Task: estimate the HSE result for Ag on Si's site in 4H-SiC in P63mc (4H polytype, charge -2, spin 1/2, on the hexagonal site of Si, about C1 symmetry, nucleus: Si with 4 C at 1.83 to 1.90 Å, 4.94 Å from the atom with the most spin) (remark: rough, as it's sensitive to the k-mesh; the isotropic part lacks core polarization).
Answer: ²⁹Si isotropic hf coupling (Axx + Ayy + Azz)/3 17.4 MHz and ²⁹Si anisotropic HFCC A_aniso (A∥ = A_iso + 2A_aniso) -0.82 MHz

Task: estimate the r²SCAN on HSE06 geometries result for a complex of the Cr interstitial and a substitutional Au dopant in c-Si (charge +1, spin 1, about C3v symmetry, nucleus: Si with 4 Si at 2.36 Å, 6.1 Å from the atom with the most spin, mean of 6 alike) (remark: may be spin-contaminated; the isotropic part lacks core polarization).
Answer: ²⁹Si isotropic hf coupling (Axx + Ayy + Azz)/3 8.54 MHz and ²⁹Si anisotropic HFCC A_aniso (A∥ = A_iso + 2A_aniso) 1.59 MHz